crystal & space group & system & theory & remark & binding energy to the dislocation (positive if they attract, Fermi level 0.59 eV above the valence band) [eV] & binding energy to the dislocation (positive if they attract, Fermi level 2.27 eV above the valence band) [eV] \\
\hline
SiC & P63mc & O_C at the Si core of the vacancy-type Frank partial, 4H polytype, b = 1/4[0001], ξ along ⟨11-20⟩, faulted (0001) plane, lowest-energy core among those searched, 12.3 Å line length per defect & HSE06 on r2SCAN geometries & the same calculation in r2SCAN missed its lab check in Si & 0.78 & 2.74 \\